Calculated properties

[DFT-r2SCAN] V_O near the interface of orthorhombic Hf0.5Zr0.5O2 with its (100) face on amorphous Al2O3, 2.3 Å into the amorphous Al2O3 from interface 1, at a site bonded to 3 Al, Fermi level at the VBM of orthorhombic Hf0.5Zr0.5O2, against O2 molecules (remark: one site in one model; a lower structure may be missing; not checked against measurements): formation energy for a defect charge of +2 = 0.23 eV
[DFT-r2SCAN] 4H-SiC (P63mc), substitutional Ga on the Si site next to substitutional Cl on the C site (GaSi–ClC), lowest-energy structure taken separately for each charge (remark: not checked against measurements): lowest principal elastic dipole moment at charge +2 and E_F = E_v (positive sign: defect expands the lattice) = 13.4 eV, second-largest principal value of the elastic dipole tensor P_ij at q = +2 with the Fermi level at the valence band edge (positive sign for expansion) = 20.9 eV, maximum eigenvalue of the elastic dipole tensor P_ij for q = +2 and E_F = E_VBM (positive = expansive) = 24.0 eV
[HISS] aluminum nitride (AlN), substitutional Ag on the Al site (AgAl), total magnetic moment 1 μB for q = -1 and 0 μB for q = -2 (remark: such values missed their lab check): structural relaxation energy of the q = -1 state from the atomic positions of the q = -2 state = 0.75 eV, Huang–Rhys factor for lattice relaxation after the charge-state change -2 → -1, evaluated in charge state -1 = 16, effective phonon energy at charge -1, -1/-2 configuration coordinate = 40 meV, structural relaxation energy of the q = -2 state from the atomic positions of the q = -1 state = 0.73 eV, Huang–Rhys factor for lattice relaxation after the charge-state change -1 → -2, evaluated in charge state -2 = 16, effective phonon energy at charge -2, -1/-2 configuration coordinate = 37 meV
[RPBE//rev-vdW-DF2] CCCHCO* → CCHCC* + O* on Ir(100) (remark: not checked against measurements): reaction energy at infinite separation of the adsorbed species = 0.51 eV
[transition-state theory with Eckart tunneling on PW6B95-D3(BJ)//ωB97X-D3(BJ)] the gas-phase protolysis Ta(CH3)3ClF + HF → Ta(CH3)3F2 + HCl (remark: the same calculation in ωB97M-V missed its lab check on rates): common logarithm of the high-pressure limiting rate coefficient in cm³ molecule⁻¹ s⁻¹ at 100 °C = -17.3, common logarithm of the high-pressure limiting rate coefficient in cm³ molecule⁻¹ s⁻¹ at 200 °C = -16.5, common logarithm of the high-pressure limiting rate coefficient in cm³ molecule⁻¹ s⁻¹ at 300 °C = -15.9, common logarithm of the high-pressure limiting rate coefficient in cm³ molecule⁻¹ s⁻¹ at 400 °C = -15.5
[DFT-PBEsol] α-cristobalite SiO2(101) with 4.9 single silanols per nm², band of the antisymmetric deformation of CH3 bonded to Si (6 modes per cell) at the reacting site before the step O-SiMe3* + SiCl4 → O-SiCl3* + SiMe3Cl (earlier: SiMe3(NMe2) binds at O-H and loses NMe2 as HNMe2), 1.6 nm² cell (remark: not checked against measurements; rough, from few k-points): in-plane IR intensity per cell (x + y) = 6.3 km/mol
[ωB97M-V//ωB97X-D3(BJ)] gas-phase abstraction Rh(EtCp)(cod) + H → Rh(cyclo[C(CHCH3)CHCHCHCH])(cod) + H2, cod: 1,5-cyclooctadiene (remark: this method missed its lab check on transition metals' reaction enthalpies): ΔH_rxn at 298 K = -58.7 kJ/mol, Gibbs free energy change for the reaction at 100 °C and 1 bar = -69.4 kJ/mol, Gibbs free energy change for the reaction at 200 °C and 1 bar = -72.2 kJ/mol, Gibbs free energy change for the reaction at 300 °C and 1 bar = -75.2 kJ/mol, Gibbs free energy change for the reaction at 400 °C and 1 bar = -78.2 kJ/mol
[rev-vdW-DF2] clean rutile SnO2(110) slab, ordered monolayer of the thiol C6H6S (R-SH → RS* + H*, R = phenyl, H* on a surface anion), surface density 2.33 molecules per nm², 1 in each cell (remark: this kind of calculation missed its lab check; sensitive to the slab's thickness; such changes were mostly too negative): coating-induced vacuum level shift without band bending = -1.19 eV
[LAK on r²SCAN geometries] a-InZnO (In:Zn = 5:1), O atom (bonded to 3 In; 3.25 Å from the defect) at interstitial H (charge +1; as a hydroxyl; nearest metals In at 2.6 Å, In at 2.8 Å, In at 2.9 Å, In at 2.9 Å and In at 3.1 Å) (remark: such values missed their lab check; a learned potential made the glass): C_Q(¹⁷O) = 3.55 MHz
[rev-vdW-DF2] outward diffusion of F at the Sc-terminated ScSi(010) surface, axes c < a < b, the most weakly bound atom of an adsorbed layer of 10.3 F atoms/nm² (6 per cell), with the others left on the surface, from its most stable site up to 2.15 Å deep to that on the surface (remark: not checked against measurements; metastable, as a structure with another adatom moved lies lower; the saddle leads to a state with another adatom moved; not the effective barrier, as the route passes a lower minimum that would trap the atom): saddle-point energy relative to the initial site, ZPE not included = 0.11 eV
[transition-state theory on r²SCAN+rVV10] amorphous SiOₓ with x = 1.75 (modelled as Si40O70), reaction Si-Si + HBr → Si-Br + H-Si of one molecule with one Si-Si bond, at one 2.38 Å bond picked as typical, with the attacked Si bonded to 3 O and 1 Si, and the leaving Si to 3 O and 1 Si at angles of 107°, 108° and 118° to the bond (remark: not checked against measurements; the glass is a bond-switching model; other bonds change too; no tunnelling or back reaction): log10 of the pre-exponential factor in s⁻¹ at 900 °C, including the zero-point contribution = 12.6
[PBE0-D3(BJ) on r²SCAN+rVV10 geometries] a-LaAlO3, reaction Al-O + H2O → Al-OH + H-O of one molecule with one Al-O bond, for one 1.71 Å Al–O bond chosen for a low-energy transition state, attacked Al bonded to 4 O, leaving O bonded to 1 Al and 2 La at 128° and 130° to that bond (remark: a learned potential made the glass): theoretical E_g(Γ) before the molecule arrives = 5.87 eV, theoretical Γ-point band gap of the supercell in the pre-reaction complex = 5.74 eV
[HSE06 (partly with r²SCAN force constants) + T-matrix and Boltzmann transport] baddeleyite-type HfO2, substitutional Mg on the Hf site (MgHf), 1 × 10²⁰ cm⁻³ defects in the +1 charge state, 1 unpaired electron each, excluding scattering by free carriers (remark: the same calculation in r2SCAN missed its lab check on dopants that give free carriers; the defect's scattering is probably a little low; leaves out scattering by the defect's spin or reorientation; the host's anharmonic force constants fit less well than usual): ⟨τ_ph-def⁻¹⟩ at 1.5 THz = 18 ns⁻¹, ⟨τ_ph-def⁻¹⟩ at 2 THz = 61 ns⁻¹, ⟨τ_ph-def⁻¹⟩ at 3 THz = 92 ns⁻¹, ⟨τ_ph-def⁻¹⟩ at 4 THz = 120 ns⁻¹, ⟨τ_ph-def⁻¹⟩ at 6 THz = 140 ns⁻¹, ⟨τ_ph-def⁻¹⟩ at 8 THz = 150 ns⁻¹
[DFT-HSE06] α-Al2O3 (R-3c), C on Al's site next to Si on Al's site, in its lowest form at each charge (remark: the supercell may bias an open shell's anisotropy; not checked against measurements): ε(+2/+1) − E_VBM at ΔV/V = -1.5% (hydrostatic) = 4.303 eV, ε(+2/+1) − E_VBM at ΔV/V = +1.5% (hydrostatic) = 4.445 eV, defect level E(+2/+1) − E_v, (001) biaxial strain of -2% = 4.116 eV, (+2/+1) charge transition level above the VBM at -1% strain under uniaxial stress along [100] = 4.328 eV, (+2/+1) charge transition level above the VBM at +1% strain under uniaxial stress along [100] = 4.381 eV
[LAK on r²SCAN geometries] amorphous Ga-Zn oxide (Ga:Zn = 5:1), Ga atom (neighbours O at 1.85, 1.88 and 1.90 Å; nearest metal Ga at 3.07 Å; 5.88 Å from the defect) with the most spin in its sphere at an O vacancy (charge +1; the missing O was bonded to 4 Ga; nearest metals Ga at 1.8 Å, Ga at 2.0 Å, Ga at 2.2 Å, Ga at 2.4 Å and Ga at 3.0 Å) (remark: a learned potential made the glass; this form is never the stable one in HSE06): l = 0 component of the spin population in the atom's PAW augmentation sphere = 0.167 electrons, p-electron spin moment of the atom within its PAW sphere = 0.117 electrons, l = 2 spin population in the atom's PAW augmentation sphere = -0.002 electrons
[r²SCAN+rVV10//rev-vdW-DF2] reaction HCl* + O* → OH* + Cl* on Si-terminated ZrSi2(021) (axes c < a < b) (remark: the same calculation in rev-vdW-DF2 missed its lab check): E_a relative to separately adsorbed reactants = 0.01 eV
[HSE06 on r²SCAN geometries] a-InZnO (In:Zn = 1:3), In atom (bonded to 5 O; 3.64 Å from the defect) at an O vacancy holding one H (charge -1; as H on metal; the missing O was bonded to 1 In and 3 Zn; nearest metals In at 1.7 Å, Zn at 1.9 Å, Zn at 2.0 Å, Zn at 2.2 Å and Zn at 3.1 Å) (remark: such values missed their lab check, which had only other elements; a learned potential made the glass; it may ionize in a larger cell; metals trap two of the electrons, and in HSE06 such forms are almost never as stable as charge +1): QCC C_Q for In-115 = 328 MHz
[DFT-r2SCAN] Si-doped polar orthorhombic (Pca2_1) Hf0.5Zr0.5O2 with Si on 3.12% of the cation sites and uncompensated vacancies on 3.12% of the O sites, stress-free cell, one SQS of composition Zr16Hf15SiO62, uniform +P to -P reversal, polar ↔ spacer layers (remark: the same calculation in r2SCAN+rVV10 missed its lab check; real films switch at far lower fields): intrinsic switching field from the maximum slope of the energy path, forward = 23.1 MV/cm, intrinsic coercive field from max. dE/dP along the path, backward switching = 13.5 MV/cm
[DFT-r2SCAN] amorphous In-Ga-Zn oxide (In:Ga:Zn = 1:3:6), 7 In atoms, defect-free, quenched sample 8 (remark: not checked against measurements; a learned potential made the glass): standard deviation of the initial-state In 1s core-level shift across atoms = 0.27 eV, most negative In 1s core-level binding-energy shift from the average (initial-state approximation) = -0.44 eV, most positive initial-state In 1s chemical shift from the average binding energy of these indium atoms = 0.38 eV
[TASK on r²SCAN geometries] rutile GeO2 (P42/mnm) with a 1.04% H fraction on the O sublattice (7.5×10²⁰ cm⁻³), periodic dopants in the neutral charge state, lattice vectors of the r2SCAN-relaxed undoped host, spin-orbit effects omitted (remark: not checked against measurements): M_rms·V_cell for dopant scattering of electrons (q = 0.62 Å⁻¹, states 1.07 eV from E_c) = 250 eV Å³
[r²SCAN+rVV10] 2×1-reconstructed Si(001), otherwise H-terminated, reaction I* + H* → HI(g) (recombinative desorption) at the two atoms of one dimer (Si-I and Ge-H), A = 2.36 nm² per surface cell (remark: not checked against measurements): ΔE to the non-interacting products (reaction energy) = 2.81 eV, reaction energy, final state = products on the surface before desorption = 2.34 eV, ΔE_des of the gaseous product = 0.47 eV
[DFT-r2SCAN] TiSi2 (Strukturbericht C54), (101) twin boundary, Co on Ti site, substituting on the most open Ti site, one solute atom per 0.80 nm², with a the shortest axis and c the longest (remark: not checked against measurements): solute segregation energy, referenced to a substitutional site in bulk TiSi2 (negative values favour segregation) = -0.14 eV
[DFT-r2SCAN] V at a Σ = 11 (332)[1-10] symmetric tilt GB in body-centred cubic Mo, solute at the Mo site with the most free volume, 1 atom per 0.93 nm² (remark: this method missed its lab check): ΔE_seg (bulk Mo substitutional reference, negative = exothermic segregation) = 0.38 eV
[HSE06 on r²SCAN geometries] a-InZnO (In:Zn = 2:1), O atom (bonded to 1 In and 3 Zn; 3.06 Å from the defect) at interstitial H (charge -1; as H on metal; nearest metals Zn at 1.6 Å, Zn at 1.8 Å, Zn at 2.9 Å, In at 2.9 Å and In at 3.1 Å) (remark: such values missed their lab check; a learned potential made the glass; usually not the lowest form at this charge; the sign means little, as η is near 1): C_Q(¹⁷O) = 2.50 MHz
[DFT-r2SCAN] InGaZnO4 in a low-density amorphous state at 5.24 g/cm³, O atom (bonded to 1 Ga and 2 Zn; 2.70 Å from the defect) at an O vacancy (charge +2; the missing O was bonded to 1 In and 2 Ga; nearest metals Ga at 2.0 Å, In at 2.6 Å, Zn at 2.8 Å, Ga at 2.8 Å and Ga at 3.2 Å) (remark: not checked against measurements; a learned potential made the glass; includes a lasting rearrangement of the glass; without the cell's charged background, about 0.2 eV higher per unit of positive charge; with the core hole its sign may differ): O 1s BE shift (initial state only) vs. mean O BE of the defect-free film = -0.26 eV, initial-state oxygen 1s core-electron binding energy minus that of the same atom without the defect = 0.15 eV
[r²SCAN+rVV10] monolayer MoS2 with top-side S vacancies at one per 16 top S sites, etch step CH3Cl(g) → CH3 (near the surface, with no covalent bond to it) + Cl (on 3 Mo) (CH3Cl breaking its C-Cl bond), simulation cell of 1.40 nm² (remark: not checked against measurements): energy change on adsorption of the intact reactant (negative if bound) = -0.29 eV, product energy relative to the separated reactants = 0.23 eV, E_product,min − E_reactants for the same dissociation, product bonding not necessarily as written = -0.16 eV
[PBEsol on r²SCAN geometries] Zr (P63/mmc), Pd at an interstitial site (Pd_i) (remark: not checked against measurements): E_sol(Pd) vs. bulk Pd = 0.80 eV
[DFT-r2SCAN] amorphous In-Ga oxide (In:Ga = 1:5), O atom (bonded to 3 Ga; 3.25 Å from the defect) at an O vacancy holding one H (charge +1; as H on metal; the missing O was bonded to 1 In and 2 Ga; nearest metals Ga at 1.6 Å, In at 2.3 Å, Ga at 2.7 Å, Ga at 2.9 Å and Ga at 3.2 Å) (remark: such values missed their lab check; a learned potential made the glass; includes a lasting rearrangement of the glass): C_Q(¹⁷O) = 5.99 MHz, EFG asymmetry parameter η = 0.23
[DFT-r2SCAN] Ru at the Σ7 (321)[-111] symmetric tilt grain boundary in fcc Cu, substituting for Cu 3.4 Å from the boundary plane, one solute atom per 0.96 nm² (remark: this method missed its lab check): ΔE_seg (bulk Cu substitutional reference, negative = exothermic segregation) = -0.05 eV
[PW6B95-D3(BJ)//ωB97X-D3(BJ)] product complex for the gas-phase protonolysis reaction InFI2 + HI → InI3 + HF, in the singlet electronic state (remark: not checked against measurements): enthalpy minus the summed enthalpies of the isolated reactants, all at 298 K = -109.6 kJ/mol
[r²SCAN+rVV10] short-circuited Al/BaTiO3/Al heterostructure (tetragonal P4mm film, all layers (001)-oriented), 16 cation planes thick, ending in TiO2 below and BaO above, fcc Al strained to fit the film, started as one domain, polarized away from the top interface (remark: not checked against measurements; an electrode reconstructed; carriers spilled into the film in r2SCAN+rVV10, so barriers and fields reflect a pinned band edge, not the interface): fraction of the bulk out-of-plane polarization retained at the center of the film = 83 %
[HSE06 ΔSCF on r²SCAN+rVV10 geometries] Si(100)-(2×1), with one H on each dimer atom, O atom (in C5HCuF6O2; bonded to C and Cu; one of 2 alike) of the adsorbed product of the step Si-H* + Cu(hfac)2 → Si-Cu(hfac)* + Hhfac, coverage 0.85 per nm² (remark: its lab check passed, but had no case like this; the product may have lower forms; less sure, as electrons probably drifted into a level that the hole pulls down): O 1s core ionization energy (relative to the vacuum level of the surface with no adsorbate, calibrated using one experimental peak) = 536.17 eV